* BaAl4Se7 (Pc, #7): r2SCANh net magnetization 0.00 μB per atom
* Cs2MnAt4 (I-42m, #121): r2SCAN+rVV10 (remark: the magnetic order is undecided) net magnetization 0.71 μB per atom